compound & space group & system & functional & remark & volume [Å³/atom] \\
\hline
ScCoBC & Pmm2 & 1 + 1 superlattice & DFT-PBEsol & - & 10.7 \\
Ta$_4$FeP & P4/mcc & - & MACE-MPA-0 (machine-learned potential) & - & 15.7 \\
Y$_3$PSbAs & Pmmn & 2/2 SL & DFT (LDA) & - & 24.0 \\
Ca$_4$Cu$_3$Ag$_3$Ga$_2$ & R$\bar{3}$m & 2/2 SL & DFT-PBEsol & - & 19.2 \\
Ba2Ag2BiSb & P-6m2 & 1 + 1 superlattice & DFT-r2SCAN & - & 32.7 \\
ZrTaC$_2$ & R$\bar{3}$m & 1/1 SL & DFT (LDA) & - & 11.5 \\
LaGaSe2 & Pmn21 & - & DFT-PBEsol & - & 23.9 \\
SrAg$_2$Pd & Cmcm & - & DFT-r2SCAN & - & 22.1 \\
RbKCdO2 & I4mm & - & DFT-r2SCAN & - & 23.0 \\
MoPdPt & Cmmm & 1 + 1 superlattice & DFT-HSE06 & - & 14.9 \\
Ru2BC & P-6m2 & 3 + 3 superlattice & DFT-PBEsol & - & 9.8 \\
Ti$_2$SeS & P$\bar{6}$m2 & 3/3 SL & DFT-PBEsol & - & 15.3 \\
Al$_2$AsP & P$\bar{6}$m2 & 1/1 SL & DFT (LDA) & - & 16.7 \\
CrFeIr6 & Pmma & 2 + 2 superlattice & DFT-PBEsol & not the ground state & 13.5 \\
LaIr$_2$AsSi & I4mm & - & DFT-PBEsol & - & 17.6 \\
AuAlSn & Pmmn & 2/2 SL & SevenNet-l3i5 (machine-learned potential) & - & 22.5 \\
TaNbAs4 & P2/m & 1 + 1 superlattice & DFT-r2SCAN & - & 18.1 \\
ZrTaSiGe$_3$ & Pmm2 & 1/1 SL & DFT-r2SCAN & - & 16.7 \\
KNaCu$_2$Te$_2$ & P$\bar{3}$m1 & - & PET-OMAD-S (machine-learned potential) & - & 25.6 \\
BaSrMgZnN & Pmmm & 1/1 SL & HSE12 & - & 25.9 \\
Pd$_5$Ru & Cmmm & - & SevenNet-0 (machine-learned potential) & - & 15.2 \\
NbVCr4 & F-43m & 1 + 1 superlattice & SevenNet-l3i5 (machine-learned potential) & - & 13.0 \\
YFeC$_2$ & Cc & - & DFT-r2SCAN & - & 12.0 \\
MgCdTe2 & P-6m2 & 4 + 4 superlattice & PET-OMat-S (machine-learned potential) & - & 28.0 \\